Calculated properties

Within ωB97M-V//ωB97X-D3(BJ), the gas-phase dissociation GaH2(SMe)⁻ → GaH(SMe) + H⁻ (remark: not checked against measurements) is found to have a D(0 K) of 2.97 eV. (diisopropylamino)silane adsorbed on a full inhibitor layer of aniline (bound by aniline → C6H6N* + ½ H2; 1.9 per nm²), less one molecule per cell, on clean (0001) facet of Ru (1.57 nm² cell) was studied in transition-state theory on r²SCAN+rVV10 (remark: not checked against measurements; with estimated vibrations), where its Arrhenius activation energy for molecular desorption (250 °C) equals 3.86 eV, its log10 of the frequency factor for molecular desorption in s⁻¹ at 250 °C equals 18.0, its log10(k$_{des}$/s⁻¹) for molecular desorption at 150 °C equals -28.0, its log10(k$_{des}$/s⁻¹) for molecular desorption at 250 °C equals -19.2 and its log10(k$_{des}$/s⁻¹) for molecular desorption at 350 °C equals -13.2. the gas-phase dissociation AlMe2(NHMe) → AlMe2 + NHMe was studied in CCSD(T)//ωB97X-D3(BJ) (remark: not checked against measurements), where its bond dissociation energy (BDE) at 0 K equals 4.41 eV. Within r²SCAN+rVV10, the reaction SiH2* → SiH* + H* (decomposition of an adsorbed fragment; the group's H moves to a surface Ge atom that is bonded to its site) bridging neighbouring atoms of two dimers in one row (Ge and Ge) on Ge(001)-(2×1) with no spectator adsorbates around the reaction site (2.56 nm² cell) (remark: this method missed its lab check on barriers) is found to have an E$_{act}$ of 1.12 eV and a reverse reaction barrier of 0.74 eV. An Al atom (bonded to O and 2 C, and to O of the surface) of intact adsorbed AlMe2(OiPr) on bare amorphous InGaZnO$_4$ substrate (coverage 0.86 per nm²) was studied in PBEsol ΔSCF on r²SCAN+rVV10 geometries (remark: not checked against measurements; one small patch, and a learned potential made the glass), where its ΔBE(Al 2p3/2) vs. Al bonded to O and 2 C in AlMe2(OiPr) gas equals -0.95 eV. The Si$_{Al}$–H$_{i}$ center in corundum (Al$_2$O$_3$) (charge -1, spin 1/2, about C3 symmetry, nucleus: H with 1 Si at 1.41 Å and 1 Al at 1.77 Å, part of the defect, 1.41 Å from the atom with the most spin) was studied in r²SCAN on HSE06 geometries, where its isotropic component of the ¹H hyperfine tensor equals 11.1 MHz, its electron–nuclear dipolar coupling A$_{dip}$ of ¹H (A∥ = A$_{iso}$ + 2A_dip) equals 4.70 MHz and its net unpaired spin inside the atomic Voronoi polyhedron equals 0.005 electrons. Within HSE06 (partly with r²SCAN force constants) + T-matrix and Boltzmann transport, a B$_{N}$ center in 2H-AlN (charge -2, no free-carrier scattering, 1e20 defects/cm³) (remark: the same calculation in r2SCAN missed its lab check on dopants that give free carriers; the defect's scattering is probably a little low; the change in the bonds probably reaches beyond the atoms calculated) is found to have a lattice thermal conductivity perpendicular to the c axis at 300 K of 195 W/m·K and a κ$_{ph}$(300 K) along c of 178 W/m·K. the gas-phase reaction SiMe3(NMe2) → SiMe2(NMe2) + Me was studied in r²SCAN-D4//PBE0-D3(BJ), where its bond-breaking enthalpy at 298 K equals 346.2 kJ mol⁻¹. An O atom (bonded to 2 Ga and 1 Zn; 3.11 Å from the defect) at interstitial H (charge -1; as H on metal; nearest metals Zn at 1.6 Å, Zn at 1.8 Å, In at 2.9 Å, Zn at 3.0 Å and In at 3.3 Å) in amorphous indium gallium zinc oxide with an atomic ratio of In:Ga:Zn = 1:1:4 was studied in DFT-r2SCAN (remark: not checked against measurements; a learned potential made the glass; usually not the lowest form at this charge; without the cell's charged background, about 0.2 eV higher per unit of positive charge; with the core hole its sign may differ), where its initial-state contribution to the O 1s binding energy shift from the average over O atoms in the defect-free film equals 0.24 eV and its initial-state O 1s core-level binding energy shift relative to the same atom in the defect-free structure equals 0.14 eV. Within r²SCAN ΔSCF on r²SCAN+rVV10 geometries, a C atom (bonded to 2 O and C) of intact adsorbed acetic acid on clean (110) surface of GaAs (coverage 0.74 per nm²) (remark: not checked against measurements) is found to have a C 1s chemical shift in the initial-state approximation, referenced to carbon bonded to 2 O and one C in the free AcOH molecule of 1.76 eV. Within DFT-r2SCAN, off-center N_Si in Si2 Ti1 (Cmcm, #63) (the 4c Si site whose nearest neighbor is Si at 2.51 Å) (remark: another form has nearly the same energy) is found to have a defect relaxation volume (216-site supercell) of 2.0 Å^3, a nearest defect atom–Si distance of 1.76 Å, a displacement of the N defect atom from its site center of 1.38 Å and a QTAIM charge of the N defect atom of -2.15 e. The initial uptake of tetraisopropoxohafnium with no inhibitor on amorphous Si$_3$N$_4$ with 4.3 NH$_2$/nm² and 4.3 NH/nm² vs amorphous SiO$_2$ with 4.1 OH/nm² (precursor at 10 Pa) was studied in transition-state theory on ωB97M-V//r²SCAN+rVV10 (no better than guessing on published processes) (remark: r2SCAN+rVV10 missed its lab check on sticking probabilities; first steps on ideal surfaces, not a film's selectivity; one patch of a glass that a learned potential made; the slab has a lower form; this approach missed its lab check on selectivity), where its difference in log10 uptake rate between Si$_3$N$_4$ and SiO$_2$ (150 °C, first minus second) equals 0.0, its difference in log10 uptake rate between Si$_3$N$_4$ and SiO$_2$ (250 °C, first minus second) equals 0.0 and its difference in log10 uptake rate between Si$_3$N$_4$ and SiO$_2$ (350 °C, first minus second) equals -0.3. Within r²SCAN on HSE06 geometries, an Au$_{Si}$ center in quartz (SiO$_2$) (P3$_2$21, #154) (charge +1, spin 1, about C1 symmetry) is found to have a summed spin population Σρ(Au) of 0.40 electrons, a summed spin population Σρ(O) of 1.62 electrons and a summed spin population Σρ(Si) of -0.02 electrons. Within ωB97M-V with measured sublimation enthalpies and rev-vdW-DF2's formation energy of the solid, the reaction 2 Ni(acac)2(g) + 1/2 Si2Cl6(g) + 7/2 H2(g) → Ni2Si(s) + 4 CH3C(O)CHCCH2(g) + 3 HCl(g) + 4 H2O(g) (acac: acetylacetonate) (remark: this method missed its lab check) is found to have a ΔH$_r$ at 298 K of 6.36 eV. antimony-doped ZrO$_2$ in the polar Pca2_1 phase, Sb on 18.8% of cation sites with compensating V_O on 4.69% of O sites (stress-free, one quasi-random Zr26Sb6O61 cell, lowest unconstrained path found for polarization reversal in 32 formula units) was studied in DFT-PBEsol (remark: not checked against measurements), where its ferroelectric switching barrier equals 67.4 meV per formula unit. A Re$_{Zr}$ center in monoclinic ZrO$_2$ (net spin 2 μB at charge -1 and 1 μB at charge -2, in a metastable form at charge -2) was studied in DD-r²SCAN (remark: one charge is never the lowest (negative U)), where its double acceptor level (-/2-) above E$_v$ equals 5.62 eV and its double acceptor level (-/2-) below E$_c$ equals 0.39 eV. a regular Ga-O bond near the interface of amorphous Al2O3 on amorphous InGaZnO4 (2.3 Å into the amorphous InGaZnO4 from interface 1, total charge 0, reaction: among the atoms of Ga-O + HF, a step that breaks Ga-O and O-H and forms O-H) was studied in r²SCAN + transition-state theory with a kT/h prefactor (remark: one path at one site in one model; a more direct path may be much lower; not checked against measurements), where its log₁₀ of the forward reaction rate (s⁻¹) including zero-point energy at 125 °C equals 7.9, its log₁₀ of the forward reaction rate (s⁻¹) including zero-point energy at 400 °C equals 10.2, its log10 of the ZPE-corrected reverse rate constant in s⁻¹ at 125 °C equals 5.9 and its log10 of the ZPE-corrected reverse rate constant in s⁻¹ at 400 °C equals 9.0. Within DFT-r2SCAN, a H$_{i}$ center in C (Fd$\bar{3}$m, #227) (charge +1, C1 but nearly C2 symmetry, local vibrational mode: the highest of 2, an asymmetric C-H-C stretch) (remark: rough, as the stretch pulls hard on its neighbours) is found to have a H→D isotope shift of the defect's harmonic vibrational frequency of -866.8 cm⁻¹ and a ν(H)/ν(D) (harmonic, H → D at the defect) of 1.391. perovskite SrTiO3 with 1 Zr for Ti in 4 formula units ((001) film at +2% biaxial strain, space group P1, pseudocubic axes a ≤ b) was studied in DFT (LDA) (remark: not checked against measurements; for one orientation of the dopants; omits the quantum motion that keeps real SrTiO3 non-polar; includes local shifts around the defects), where its mean Ti polar displacement ⟨u$_a$⟩ equals 0.110 Å, its average polar displacement of Ti along b equals 0.110 Å and its average Ti polar off-centering along c equals 0.038 Å. interstitial C near the interface of SiO2 on the polar faces of 4H-SiC (1.0 Å into the amorphous SiO2 from interface 1, the Si face, (0001), of 4H-SiC against SiO2, bonded to 1 H + 1 O + 1 Si at charge +2, bonded to 1 O + 3 Si at charge -2) was studied in DFT-HSE06 (remark: one site in one model; one charge is only metastable; includes a wider rearrangement of the stack; the defect moves or rebonds away from this site; this method missed its lab check; includes rebonding), where its vertical transition level for charge -1 to 0 above the VBM of 4H-SiC equals 1.13 eV, its ionic relaxation energy in charge state 0 after a vertical transition from charge state -1 equals 3.12 eV and its total mass-weighted displacement, 0/-1 equals 18.7 amu^½ Å. Within DFT-PBEsol, wurtzite AlN co-doped with Zn (8.33% of cation sites) and Hf (8.33% of cation sites) ((0001) film at 0% biaxial strain, one quasi-random Al40Zn4Hf4N48 cell) (remark: the same calculation in r2SCAN+rVV10 missed its lab check) is found to have an electromechanical coupling factor kt² of 9.7 %. the gas-phase dissociative electron attachment e⁻ + GaMe3(NCMe) → GaMe3⁻ + MeCN (NCMe: acetonitrile) was studied in PBE0-D3(BJ)//ωB97X-D3(BJ) (remark: not checked against measurements), where its thermochemical reaction threshold ΔE(0 K) equals 0.56 eV. single Sn atom on Se-deficient freestanding monolayer 1T-PtSe$_2$, with a closest pair of Se atoms removed from the top and bottom surfaces (where it lands, in a periodic sheet of 46 atoms) was studied in r²SCAN+rVV10, where its energy of the highest occupied state referenced to the atom-side vacuum level equals -5.45 eV and its E$_{LUMO}$ − E$_{vac}$ (atom side) equals -4.94 eV. a two-atom system of uncharged Hf and Pb in free space (lowest electronic state found, head-on collision, by centre-of-mass energy) was studied in scalar-relativistic Hartree-Fock (remark: not checked against measurements; lacks spin-orbit coupling, which matters here), where its r$_{min}$(E = 1 eV) equals 2.314 Å, its r$_{min}$(E = 3 eV) equals 2.184 Å, its r$_{min}$(E = 10 eV) equals 1.905 Å, its r$_{min}$(E = 30 eV) equals 1.613 Å and its r$_{min}$(E = 100 eV) equals 1.295 Å. The reaction Si-H* + SiH3Cl → Si-SiH2Cl* + H2 on Si(110), with one H on each top Si atom (1.25 nm² cell) was studied in HSE06-D3(BJ)//r²SCAN+rVV10 (remark: not checked against measurements), where its energy change of reaction from isolated reactants to adsorbed products equals -0.34 eV, its reaction energy between isolated reactants and isolated products equals -0.28 eV and its by-product desorption energy equals 0.06 eV. the conversion of singlet distorted octahedral [NbOF(OH)$_2$(H$_2$O)$_2$] to singlet trigonal bipyramidal [NbOF(OH)$_2$(H$_2$O)] in aqueous solution (balanced by liquid water) was studied in PBE0-D3(BJ)/SMD//B3LYP-D4 with no outer waters (remark: not checked against measurements), where its change in standard Gibbs free energy at 25 °C equals 8.8 kJ mol⁻¹. Within r²SCAN+rVV10//rev-vdW-DF2, the RhSi(011) surface process RhCl$_2$* + H* → RhCl* + HCl* (terminating layer Si, MnP-type crystal, axis order b < a < c) (remark: the same calculation in rev-vdW-DF2 missed its lab check; no saddle was found on the path) is found to have an energy barrier of the proposed pathway from the isolated adsorbed reactants of 1.02 eV. Within a collision-limit estimate on ωB97M(2)//PBE0-D3(BJ), the gas-phase reaction Mg(acac)2(OH2) → Mg(acac)2 + H2O (acac: acetylacetonato) (remark: not checked against measurements) is found to have a log₁₀ of the upper-bound high-pressure-limit rate coefficient in s⁻¹ at 200 °C of 11.7, a log₁₀ of the upper-bound high-pressure-limit rate coefficient in s⁻¹ at 300 °C of 12.4 and a log₁₀ of the upper-bound high-pressure-limit rate coefficient in s⁻¹ at 400 °C of 12.9. Within rev-vdW-DF2, the reaction Ta((CH3)3CN)(N(CH3)2)(NH)* → Ta((CH3)3CN)(N(CH3)2)* + NH* on N-terminated ε-TaN(10-11) (remark: this method missed its lab check) is found to have an E$_{TS}$ − E$_{IS}$, with the adsorbed reactant as initial state of 0.98 eV. the gas-phase reaction Hf(CH3)2Cp2 + SiF(OSiH3)3 → Hf(CH3)Cp2F + Si(CH3)(OSiH3)3 (second reactant: a molecular model of a fluoride; surface modeled: silica) was studied in ωB97M-V//ωB97X-D3(BJ) (remark: not checked against measurements), where its H(products) − H(reactants) at 298 K equals -72.8 kJ mol⁻¹, its reaction Gibbs free energy (T = 100 °C, p = 1 bar) equals -73.0 kJ mol⁻¹, its reaction Gibbs free energy (T = 200 °C, p = 1 bar) equals -73.2 kJ mol⁻¹, its reaction Gibbs free energy (T = 300 °C, p = 1 bar) equals -73.4 kJ mol⁻¹ and its reaction Gibbs free energy (T = 400 °C, p = 1 bar) equals -73.6 kJ mol⁻¹. Within B2GP-PLYP-D3(BJ)//ωB97X-D3(BJ), the gas-phase dissociative electron attachment e⁻ + WF5(OiPr) → WF4(OiPr)⁻ + F (remark: not checked against measurements) is found to have a thermochemical reaction threshold ΔE(0 K) of 3.43 eV. Within optB88-vdW//rev-vdW-DF2, an adlayer of NH on Si-terminated IrSi(011) (axes b < a < c) (1.57 nm² cell) (remark: not checked against measurements; lies above a mixture of thinner and denser layers in rev-vdW-DF2) is found to have an E$_f$ per adsorbate at 2.5 nm⁻² (average, referenced to NH$_3$(g) and H$_2$(g)) of 0.44 eV, an E$_f$ per adsorbate at 5.1 nm⁻² (average, referenced to NH$_3$(g) and H$_2$(g)) of 0.35 eV and an E$_f$ per adsorbate at 7.6 nm⁻² (average, referenced to NH$_3$(g) and H$_2$(g)) of 0.29 eV.